DFT results

Crystal	Space group	Case	Theory	Result
(001)-oriented Co2Si surface	Pnma	13.9 Å film	GGA-PBEsol	DOS near E_F (about ±0.2 eV) 0.986 states/eV per atom; near-E_F spin polarization -17.75 %; largest on-site spin moment 1.120 Bohr magnetons
Ta2NbTe6	Cm	-	GGA-PBE	DOS near E_F (about ±0.2 eV) 0.391 states/eV per atom
(110)-oriented NaCl-type BiSc surface	-	8.4 Å film	revPBE	DOS near E_F (about ±0.2 eV) 0.388 states/eV per atom
(110)-oriented In4Au surface	Ccce	8.6 Å film	GGA-PBE	DOS near E_F (about ±0.2 eV) 0.422 states/eV per atom
η-AuSn4	Ccce	(001) surface, 13.0 Å film	RPBE	DOS near E_F (about ±0.2 eV) 0.467 states/eV per atom
(100)-oriented NbTaN surface	P4/nmm	7.8 Å film	GGA-PBE	DOS near E_F (about ±0.2 eV) 0.739 states/eV per atom
TaHf3Se8	C2/m	two-dimensional (2D) nanosheet, 1 layer	PBE+D3(BJ)	DOS near E_F (about ±0.2 eV) 0.297 states/eV per atom
Ir2Al9	P21/c	(001) surface, 13.1 Å film	GGA-PBE	DOS near E_F (about ±0.2 eV) 0.346 states/eV per atom
(010)-oriented W5Mo surface	Cmmm	13.5 Å film	GGA-PBE	DOS near E_F (about ±0.2 eV) 0.643 states/eV per atom
(110)-oriented AlZnPdSc surface	F-43m	4.5 Å film	GGA-PBEsol	DOS near E_F (about ±0.2 eV) 0.627 states/eV per atom
AgAl	P-6m2	(11-20) surface, 4.4 Å film	GGA-PBE	DOS near E_F (about ±0.2 eV) 0.542 states/eV per atom
CsCl-type MnNi	-	-	r²SCAN	DOS near E_F (about ±0.2 eV) 0.494 states/eV per atom; mean Fermi speed 4.808 10⁵ m/s; near-E_F spin polarization -38.50 %; largest on-site spin moment 3.830 Bohr magnetons